Computed values

crystal; symmetry; system; method; remark; magnetic moment per atom [Bohr magnetons per atom]; observed
Na2BaMnP2O8; P-3m1; -; HSE06; -; 0.4; -
V6PdGa; Pm-3; -; r2SCAN; -; 0.3; -
BaEuCu2Se2F2; P4mm; -; PBEsol; -; 0.9; -
MnPtNi4; Cmmm; -; AM05; -; 1.0; -
Hg2Mn2MgTe5; Imm2; -; r2SCAN; -; 1.0; -
Na2MnSnSe4; I-4; +2.4% uniaxial strain along [001], other dimensions held; HSE06; -; 0.0; -
NiPtFe3Mn; Pmm2; at a pressure of 7.5 GPa; PBEsol; doubtful; 0.9; -
Ni2NpGe2; I4/mmm; -; HSE06; not the ground state; 0.7; -
CoPt4; I4/mmm; spins ferromagnetic; PBEsol; -; 0.6; -
TiCr2HfN2; Pm; +2.25% shear deformation between [100] and [010]; PBEsol; -; 0.2; -
MnGeSe4; C2/m; AFM stacking of FM (010) layers; LDA; -; 0.0; -
NiPd4Mn; P-1; -; r2SCAN; -; 0.2; -
La2FeO4; I4/mmm; -; MS1; -; 0.4; -
NiCo; P-3m1; -; SCAN; -; 1.2; Co0.5Ni0.5 (alloy, fcc, Fm-3m): saturation moment per atom = 1.173 μB (298 K)
FeBi2TiO6; R-3; -; PBEsol; -; 0.4; -
Al3Co2Fe2Si; P4/mmm; +1% uniaxial strain parallel to [001]; r2SCAN; -; 0.2; -
RhCoMnHf; F-43m; +1% strain along the [001] axis, no transverse cell relaxation; r2SCAN; -; 1.3; -
In2Ni5Co; I4/mmm; -; WC; -; 0.3; -
NiPt3; P4/mmm; -; PBEsol+SOC; -; 0.3; -
RuCs2Cl5Br; I4mm; -; r2SCAN; -; 0.2; -
SnU; R-3m; -; PBEsol+SOC; -; 0.9; -
RbKMnF6; F-43m; spins tetrahedral; Hartree-Fock; -; 0.0; -
Ni4CoMn3; P4/mmm; -1.5% biaxial strain parallel to (001); r2SCAN; -; 1.9; -
MnCsC3N3; Fm-3m; -2.25% uniaxial strain parallel to [111]; PBEsol; -; 0.1; -